Simulation summary

Ca$_{2}$HoTaO$_{6}$ (space group P2$_{1}$/c); r2SCANh (remark: 4f levels left out); computed band gap 5.5 eV
Tm$_{10}$In$_{3}$Sb$_{3}$(10$\bar{1}$2) surface (space group P$\bar{6}$2m); r2SCAN+rVV10; workfunction 3.8 eV
MnAsO$_{4}$ (space group P2$_{1}$/c); r2SCAN+U with the gap of HSE06, with independent particles; k$_{film}$(193 nm) 0.54; refractive index n of the film at 193 nm 2.30
Cs$_{2}$NaAsBr$_{6}$(311) surface (space group Fm$\bar{3}$m); r2SCAN+rVV10; surface formation energy 0.3 J m⁻²